Computed values

* Sc4AsS3 (I4/mmm), (100) surface plane, 7.8 Å thick layer: DFT (r2SCAN) surface energy γ 0.62 J m-2